Computed values

According to rev-vdW-DF2, CH₃CH₂CH* on Mo(321) has a smallest bond length between C of the adsorbate and Mo of the surface of 2.17 Å, a smallest bond length between H of the adsorbate and Mo of the surface of 2.01 Å, a longest C–H bond in the adsorbed species of 1.16 Å and a maximum C-C bond length within the adsorbate of 1.53 Å.